DFT results

compound  system  method  remark  result
amorphous SiO$_2$ with 4.1 Si-CH$_3$ groups/nm²  aniline adsorbed, lateral cell area: 1.45 nm²  transition-state theory on optB88-vdW//r2SCAN+rVV10  not checked against measurements; one patch of a glass that a learned potential made; the slab may have a lower form  Arrhenius activation energy of molecular desorption (250 °C) 0.93 eV; log10 of the rate constant of molecular desorption in s⁻¹ (150 °C) 5.8; log10 of the rate constant of molecular desorption in s⁻¹ (250 °C) 8.0; log10 of the rate constant of molecular desorption in s⁻¹ (350 °C) 9.4; log10 of the rate constant of molecular desorption in s⁻¹ (450 °C) 10.4
bare W(110)  tricarbonyl(cycloheptatriene)molybdenum adsorbed on a full inhibitor layer of aniline (bound by aniline → C6H6N* + ½ H2; 2.0 per nm²), 1.48 nm² cell  transition-state theory on r2SCAN+rVV10  not checked against measurements; with estimated vibrations  Arrhenius activation energy of molecular desorption (250 °C) 1.45 eV; log10 of the prefactor of molecular desorption in s⁻¹ (250 °C) 21.6; log10 of the rate constant of molecular desorption in s⁻¹ (150 °C) 4.3; log10 of the rate constant of molecular desorption in s⁻¹ (250 °C) 7.6; log10 of the rate constant of molecular desorption in s⁻¹ (350 °C) 9.9
amorphous Si3N4 with 4.3 NH2 and 4.3 NH per nm²  (cyclopentadienyl)tris(dimethylamido)hafnium adsorbed on a full inhibitor layer of acetylacetone (enol) (bound by Hacac + NH2* → C5H7O2* + NH3; 3.4 per nm²), less one molecule per cell,, 1.16 nm² cell  transition-state theory on HSE06-D3(BJ)//r2SCAN+rVV10  not checked against measurements; one patch of a glass that a learned potential made; the slab has a lower form; with estimated vibrations  Arrhenius activation energy of molecular desorption (250 °C) 0.77 eV; log10 of the rate constant of molecular desorption in s⁻¹ (150 °C) 9.9; log10 of the rate constant of molecular desorption in s⁻¹ (250 °C) 11.7; log10 of the rate constant of molecular desorption in s⁻¹ (350 °C) 12.9
a-Al$_2$O$_3$ with a surface OH coverage of 7.2 per nm²  H2 adsorbed on a full inhibitor layer of trichloro(propyl)silane (bound by Si(nPr)Cl3 + H* → SiC3H7Cl2* + HCl; 2.7 per nm²), lateral cell area: 1.11 nm²  transition-state theory on rev-vdW-DF2//r2SCAN+rVV10  r2SCAN+rVV10 missed its lab check on layers' densities and losses; one patch of a glass that a learned potential made; the slab has a lower form  Arrhenius activation energy of molecular desorption (250 °C) 0.03 eV; log10 of the rate constant of molecular desorption in s⁻¹ (150 °C) 12.3; log10 of the rate constant of molecular desorption in s⁻¹ (250 °C) 12.4; log10 of the rate constant of molecular desorption in s⁻¹ (350 °C) 12.4; log10 of the rate constant of molecular desorption in s⁻¹ (450 °C) 12.4